tetragonal MgFePt2 (space group P4/mmm), -0.5% isotropic strain within the (001) plane; hybrid DFT (HSE06); lowest Γ-point phonon frequency excluding acoustic modes (imaginary reported as negative): 76.81 cm^-1
cubic NbFeCoSi (space group F-43m); DFT (r2SCAN); lowest Γ-point phonon frequency excluding acoustic modes (imaginary reported as negative): 216.8 cm^-1
tetragonal ZrGaSe (space group P4/nmm); DFT (PBEsol); lowest Γ-point phonon frequency excluding acoustic modes (imaginary reported as negative): 94.49 cm^-1
Be2AuGaSe4 (space group I-42m); DFT (PBEsol); lowest Γ-point phonon frequency excluding acoustic modes (imaginary reported as negative): 42.43 cm^-1
tetragonal BaMg2Sb2 (space group I4/mmm); DFT (PBEsol); lowest Γ-point phonon frequency excluding acoustic modes (imaginary reported as negative): 55.06 cm^-1; κl,avg (300 K): 1.700 W m⁻¹ K⁻¹; lattice thermal conductivity κ⊥ (normal to c) at 300 K: 2.044 W m⁻¹ K⁻¹; κph ∥ c at 300 K: 1.012 W m⁻¹ K⁻¹; orientation-averaged phonon thermal conductivity at 300 K for isotopically pure material: 1.787 W m⁻¹ K⁻¹
tetragonal NbRhAu (space group I4mm); PET-OMat-S (machine-learned potential); lowest Γ-point phonon frequency excluding acoustic modes (imaginary reported as negative): 120.9 cm^-1
cubic Mg3GaN (space group Pm-3m); DFT (PBEsol); lowest Γ-point phonon frequency excluding acoustic modes (imaginary reported as negative): 157.4 cm^-1; electron-phonon coupling constant λ: 0.335; electron mean free path (EMFP) at 300 K: 11.73 nm
trigonal B6P2AsSb3 (space group P3m1); SevenNet-l3i5 (machine-learned potential); lowest Γ-point phonon frequency excluding acoustic modes (imaginary reported as negative): 60.59 cm^-1
cubic Pb3SnO (space group Pm-3m), constrained to the Ca3SnO lattice; hybrid DFT (HSE06); lowest Γ-point phonon frequency excluding acoustic modes (imaginary reported as negative): 43.80 cm^-1
orthorhombic Cd3STe2 (space group Imm2); DFT (PBEsol); lowest Γ-point phonon frequency excluding acoustic modes (imaginary reported as negative): 29.96 cm^-1
gamma-TiCu (space group P4/nmm); DFT (r2SCAN); lowest Γ-point phonon frequency excluding acoustic modes (imaginary reported as negative): 180.5 cm^-1
NiS6F2 (space group C2/m); optB88-vdW; lowest Γ-point phonon frequency excluding acoustic modes (imaginary reported as negative): 60.39 cm^-1
orthorhombic TiMo2Sn (space group Ama2); SevenNet-0 (machine-learned potential); lowest Γ-point phonon frequency excluding acoustic modes (imaginary reported as negative): 83.21 cm^-1
cubic Mn2CoGa (space group F-43m); DFT (PBEsol) (remark: doubtful); lowest Γ-point phonon frequency excluding acoustic modes (imaginary reported as negative): 224.1 cm^-1
tetragonal ScPd2Cu (space group P4/mmm); hybrid DFT (HSE06); lowest Γ-point phonon frequency excluding acoustic modes (imaginary reported as negative): 137.1 cm^-1
orthorhombic CdHfO3 (space group Cmcm); DFT (PBEsol); lowest Γ-point phonon frequency excluding acoustic modes (imaginary reported as negative): 38.11 cm^-1